Computed values

compound & system & theory & remark & W IAO charge (ground state) [e] \\
\hline
amorphous Al$_2$O$_3$/monolayer WSe$_2$ stack & W atom (bonded to 6 Se at 2.52 to 2.53 Å; 3.2 Å into the monolayer WSe2 from the interface) in a stack & HSE06 on HSE06+D3(BJ) geometries & one small model of the interface & 0.32 \\